Q: What does PBEsol give for a Ba2IrO6(110) slab (Fm-3m) (11.4 Å film)?
A: The work function is 5.34 eV.

Q: What does PET-MAD-S 1.6 (machine-learned potential) give for a neutral As vacancy in Ba2HgAsBi (Cc) (30-atom cell, from the pure elements)?
A: The formation energy is 1.40 eV.